We ran r2SCAN + T-matrix and Boltzmann transport on interstitial Mo in C (Fd-3m) (neutral) (remark: this method missed its lab check) and found that its critical defect concentration for a 10% drop in κ_L at 300 K is 8.8e+17 per cm³ and its critical defect concentration for a 50% drop in κ_L at 300 K is 1.3e+19 per cm³.
When a Si dopant on a P site in zinc-blende BP (F-43m) (-1 charge state, excluding phonon scattering by free carriers) is calculated with HSE06 (partly with r2SCAN force constants) + T-matrix and Boltzmann transport (remark: the same calculation in r2SCAN missed its lab check on dopants that give free carriers; the change in the bonds probably reaches beyond the atoms calculated), the critical defect concentration for a 10% drop in κ_L at 300 K is 1.5e+20 per cm³.
When a Zr dopant on a Ga site in rhombohedral GaInZnO4 (R3m) (ordered structure, charge state +1, phonon-carrier scattering neglected, directionally averaged) is calculated with PBEsol (partly with r2SCAN force constants) + T-matrix and Boltzmann transport (remark: the same calculation in r2SCAN missed its lab check on dopants that give free carriers; the defect's scattering is probably a little low; the real, disordered material conducts heat much less well), the critical defect concentration for a 10% drop in κ_L at 300 K is 2.3e+20 per cm³.
We ran PBEsol (partly with r2SCAN force constants) + T-matrix and Boltzmann transport on Zr on Al's site in wurtzite AlN (P63mc) (charge +1, no free-carrier scattering, averaged over directions) (remark: the same calculation in r2SCAN missed its lab check on dopants that give free carriers; the defect's scattering is probably a little low) and found that its critical defect concentration for a 10% drop in κ_L at 300 K is 3.2e+18 per cm³ and its critical defect concentration for a 50% drop in κ_L at 300 K is 6e+19 per cm³.